| Formula | Case | Theory | Mean in-plane stiffness (2D Young's modulus) [N/m] |
|---|---|---|---|
| ZrSSe | two-dimensional crystal | PBE | 66.89 |
| WMoS4 | sheet | PBEsol | 140.5 |
| W2S3Se | two-dimensional crystal | PBEsol | 142.1 |
| ZnCdBr4 | two-dimensional crystal | PBEsol | 30.30 |
| VS2 | two-dimensional crystal | PET-OMat-S (machine-learned potential) | 83.87 |
| ZrS2 | two-dimensional crystal | optB88-vdW | 75.04 |
| GeSe | two-dimensional crystal | PBE | 30.75 |
| GaS | two-dimensional crystal | PBE | 78.22 |